DFT results

PBEsol ΔSCF on r2SCAN+rVV10 geometries run on (1̄11)-oriented monoclinic ZrO₂ after surface hydroxylation (4.5 × 10¹⁴ OH/cm² in bridging sites), surface Zr atom (bonded to 6 O, and to S of the adsorbate; 1.2 Å below the adsorbate-free surface's top heavy atom) beside reacted MeSH (split into CH3S (on Zr) and H (on O)), at a coverage of 0.75/nm² (remark: its lab check passed, but had no case like this; its calibration, in a metal, may not carry over; other products may be lower; less sure for a transition metal in a compound) finished: Zr 3d5/2 BE (vs. E_vac of the adsorbate-free surface, one-point calibration to experiment) = 185.72 eV
PBEsol ΔSCF on r2SCAN+rVV10 geometries run on silanol-terminated SiO₂ (α-cristobalite, (101) face) with 4.9 single ≡Si–OH sites per nm², Zr atom (bonded to 4 Br, and to 2 O of the surface) of intact adsorbed ZrBr4, at a coverage of 0.61/nm² (remark: its lab check passed, but had no case like this; its calibration, in a metal, may not carry over; less sure for a transition metal in a compound) finished: Zr 3d5/2 BE (vs. E_vac of the adsorbate-free surface, one-point calibration to experiment) = 187.84 eV